Computed values

DFT-PBEsol gives Ac4O4BrCl3 (I4mm) an enthalpy of formation of -3.20 eV per atom.

DFT (LDA) gives Fe<sub>2</sub>Co(001) surface (Fmmm, #69) (5.9 Å film) a magnetic moment of 2.44 μB per atom.

hybrid DFT (HSE06) predicts that Sc<sub>5</sub>IrIn<sub>4</sub>(110) surface (P4/mmm, #123) (6.7 Å film) has a calculated band-gap energy of 0.00 eV.

PET-OMat-S (machine-learned potential) predicts that Ni<sub>3</sub>CuAl<sub>3</sub> (R3m, #160) has a Voigt–Reuss–Hill shear modulus of 53.54 GPa, an E<sub>Hill</sub> of 141.1 GPa, a C<sub>11</sub> of 185.0 GPa, a C<sub>12</sub> of 100.4 GPa, a C<sub>13</sub> of 83.77 GPa and a C<sub>33</sub> of 264.0 GPa.

DFT (r2SCAN) gives TaW<sub>2</sub>Mo(110) surface (F-43m, #216) (11.2 Å film) a ⟨d<sub>NN</sub>⟩ of 2.708 Å, a slab thickness between the outermost nuclei of 9.030 Å and a shortest interatomic contact of 2.649 Å.

hybrid DFT (HSE06) gives NiZnAs(001) surface (P4/nmm, #129) (5.5 Å film) a calculated band-gap energy of 0.00 eV.

DFT (LDA) predicts that a neutral Nb vacancy in ZrTiNbN3 (I4mm) (30-atom cell, from the pure elements) (remark: doubtful: it includes the strain energy of another functional's geometry) has a defect formation enthalpy ΔH<sub>f</sub> of 1.78 eV.

As measured, bulk CaF2 (Fm-3m) has a band gap of 12.6 eV. HSEsol predicts that alpha-CaF<sub>2</sub>(311) surface (9.8 Å film) has a calculated band-gap energy of 7.81 eV.

r2SCAN+SOC predicts that Pb substituting for Hf in Hf2Si (I4/mcm) (1 in 16) has a near-Fermi-level density of states (DOS, window half-width ≈ 0.4 eV) of 0.433 states/eV per atom.

DFT (LDA) gives a gold substitutional on palladium (Au<sub>Pd</sub>) (site 1 of 3) in Ca<sub>6</sub>Pd<sub>5</sub> (C2/m, #12) (1 in 15) (remark: doubtful: it includes the strain energy of another functional's geometry) a substitution energy E<sub>sub</sub> of -0.29 eV.

hybrid DFT (HSE06) predicts that an arsenic substitutional on nickel (As<sub>Ni</sub>) in ZrNi<sub>2</sub>Si<sub>2</sub> (I4/mmm, #139) (1 in 10) has a near-Fermi-level density of states (DOS, window half-width ≈ 0.4 eV) of 0.283 states/eV per atom.

MS-B86bl predicts that Ti<sub>2</sub>FeIn (P4/mmm, #123) (remark: doubtful: it includes the strain energy of another functional's geometry) has an enthalpy of formation of -0.25 eV per atom.

DFT (r2SCAN) predicts that a neutral oxygen interstitial (O<sub>i</sub>) in Ga<sub>6</sub>N<sub>2</sub>PAs<sub>3</sub> (P1, #1) (24-atom cell, from the pure elements) has a defect formation enthalpy ΔH<sub>f</sub> of -1.61 eV.

SOGGA gives a chromium substitutional on manganese (Cr<sub>Mn</sub>) in Nb<sub>6</sub>MnAl (Pm-3, #200) (1 in 4) a substitution energy E<sub>sub</sub> of 0.41 eV.

DFT (r2SCAN) gives In<sub>6</sub>As<sub>5</sub>P (P31m, #157) a v<sub>t</sub> (polycrystal) of 2.335 km/s and a Debye temperature from elastic wave velocities of 255.3 K.

BEEF-vdW gives ordered PtSe<sub>1.6</sub>Te<sub>0.4</sub> (P-1, #2) a near-Fermi-level density of states (DOS, window half-width ≈ 0.4 eV) of 0.237 states/eV per atom.